crystal	case	method	remark	common logarithm of the limiting high-pressure reaction probability per collision at 100 °C	common logarithm of the limiting high-pressure reaction probability per collision at 200 °C	common logarithm of the limiting high-pressure reaction probability per collision at 300 °C	common logarithm of the limiting high-pressure reaction probability per collision at 400 °C
gas-phase Mo(N(CH3)2)4 + N2H4 → Mo(N(CH3)2)3(NH2NH) + HN(CH3)2	-	transition-state theory with Eckart tunneling on ωB97M-V//ωB97X-D3(BJ)	this method missed its lab check on rates	-11.7	-10.5	-9.6	-8.9
SiHCl3 + SiHCl → SiH2ClSiCl3 (insertion, gas phase)	-	transition-state theory with Eckart tunneling on ωB97M-V//ωB97X-D3(BJ)	this method missed its lab check on rates; may be far slower at low pressure	-7.6	-7.1	-6.7	-6.5
reaction VCl4(g) + Si2Cl6(g) → V(SiCl3)Cl3(g) + SiCl4(g)	-	transition-state theory with Eckart tunneling on ωB97M-V//ωB97X-D3(BJ)	not checked against measurements	-37.3	-30.7	-26.3	-23.2
gas-phase oxidative addition of CH4 at Ru(cod)(CO)2 to form RuH(CH3)(cod)(CO)2	cod: 1,5-cyclooctadiene	transition-state theory with Eckart tunneling on ωB97M-V//ωB97X-D3(BJ)	this method missed its lab check on rates; may be far slower at low pressure	-11.9	-10.4	-9.3	-8.6